Calculated properties

rev-vdW-DF2 predicts that the reaction Al(CH3)3Cl* + Cu* → Al(CH3)2Cl* + Cu(CH3)* on Cu(111) (remark: the saddle is only one stage's, and another may be higher; DFT didn't follow the whole path) has an Al-C separation at the saddle point for the dissociating bond of 3.48 Å, a transition-state C–Cu distance for the bond being formed of 1.96 Å, an imaginary frequency of the transition state (magnitude, rigid slab) of 42 1/cm, a net charge on the adsorbate at the saddle point (Bader partitioning) of -0.05 e and a ZPE correction to Ea,fwd of 0.04 eV.
rev-vdW-DF2 predicts that the reaction Al(Cp)* → Al* + (Cp)* on Al/Ir-terminated IrAl(110) has an Al-C separation at the saddle point for the dissociating bond of 3.20 Å, an imaginary frequency of the transition state (magnitude, rigid slab) of 35 1/cm, a net charge on the adsorbate at the saddle point (Bader partitioning) of 0.84 e and a ZPE correction to Ea,fwd of -0.07 eV.
rev-vdW-DF2 predicts that the reaction Al(MeCp)I* → AlI* + (MeCp)* on Al/Sc-terminated Al3Sc(111) has an Al-C separation at the saddle point for the dissociating bond of 2.24 Å, an imaginary frequency of the transition state (magnitude, rigid slab) of 54 1/cm and a ZPE correction to Ea,fwd of -0.03 eV.
rev-vdW-DF2 gives the reaction Al(CH3)2Cl2* → Al(CH3)Cl2* + CH3* on Al-terminated RuAl(100) an Al-C separation at the saddle point for the dissociating bond of 3.68 Å, an imaginary frequency of the transition state (magnitude, rigid slab) of 194 1/cm, a net charge on the adsorbate at the saddle point (Bader partitioning) of -1.21 e and a ZPE correction to Ea,fwd of -0.05 eV.
rev-vdW-DF2 predicts that Al(CH₃)₃Cl* dissociation into Al(CH₃)₂Cl* and CH₃* on the Al/Rh-terminated RhAl(110) surface has an Al-C separation at the saddle point for the dissociating bond of 2.95 Å, an imaginary frequency of the transition state (magnitude, rigid slab) of 31 1/cm, a net charge on the adsorbate at the saddle point (Bader partitioning) of -0.50 e and a ZPE correction to Ea,fwd of 0.00 eV.
rev-vdW-DF2 gives the reaction Al(C2H5)Cl2* → AlCl2* + C2H5* on Al/Ni-terminated NiAl(110) an Al-C separation at the saddle point for the dissociating bond of 2.89 Å, an imaginary frequency of the transition state (magnitude, rigid slab) of 70 1/cm, a net charge on the adsorbate at the saddle point (Bader partitioning) of -0.28 e and a ZPE correction to Ea,fwd of -0.02 eV.
rev-vdW-DF2 predicts that the reaction Al(C2H5)F2* → AlF2* + C2H5* on Al-terminated Al3Ti(110) has an Al-C separation at the saddle point for the dissociating bond of 2.67 Å, an imaginary frequency of the transition state (magnitude, rigid slab) of 28 1/cm, a net charge on the adsorbate at the saddle point (Bader partitioning) of -1.36 e and a ZPE correction to Ea,fwd of -0.01 eV.
rev-vdW-DF2 gives Al(C₂H₅)₂Cl* dissociation into Al(C₂H₅)Cl* and C₂H₅* on the Al/Co-terminated CoAl(110) surface an Al-C separation at the saddle point for the dissociating bond of 2.48 Å, an imaginary frequency of the transition state (magnitude, rigid slab) of 100 1/cm, a net charge on the adsorbate at the saddle point (Bader partitioning) of -0.01 e and a ZPE correction to Ea,fwd of 0.02 eV.
rev-vdW-DF2 predicts that the reaction Al(CH3CH(CH2)CH3)(N(CH3)2)* → Al(N(CH3)2)* + CH3CH(CH2)CH3* on Al-terminated γ-TiAl(110) has an Al-C separation at the saddle point for the dissociating bond of 2.75 Å, an imaginary frequency of the transition state (magnitude, rigid slab) of 70 1/cm, a net charge on the adsorbate at the saddle point (Bader partitioning) of -1.19 e and a ZPE correction to Ea,fwd of -0.03 eV.
rev-vdW-DF2 gives the dissociation of adsorbed Al(C₂H₅)₃ into adsorbed Al(C₂H₅)₂ and C₂H₅ on the Al-terminated Al₃Ta(110) surface (remark: it probably has a faster way to split; an earlier saddle may be higher) an Al-C separation at the saddle point for the dissociating bond of 2.90 Å, an imaginary frequency of the transition state (magnitude, rigid slab) of 21 1/cm, a net charge on the adsorbate at the saddle point (Bader partitioning) of -0.77 e and a ZPE correction to Ea,fwd of -0.03 eV.
rev-vdW-DF2 gives the dissociation step *Al(CH₃)Cl → *AlCl + *CH₃ on the (111) facet of Mo an Al-C separation at the saddle point for the dissociating bond of 3.57 Å, an imaginary frequency of the transition state (magnitude, rigid slab) of 110 1/cm, a net charge on the adsorbate at the saddle point (Bader partitioning) of -0.33 e and a ZPE correction to Ea,fwd of -0.04 eV.
rev-vdW-DF2 gives Cu* + Al(C₂H₅)₃I* → Cu(C₂H₅)* + Al(C₂H₅)₂I* on Al-terminated θ-CuAl₂(001) (remark: the saddle is only one stage's, and another may be higher; DFT didn't follow the whole path; further bonds break past the saddle) an Al-C separation at the saddle point for the dissociating bond of 2.94 Å, a transition-state C–Cu distance for the bond being formed of 2.01 Å, an imaginary frequency of the transition state (magnitude, rigid slab) of 67 1/cm, a net charge on the adsorbate at the saddle point (Bader partitioning) of -1.30 e and a ZPE correction to Ea,fwd of 0.00 eV.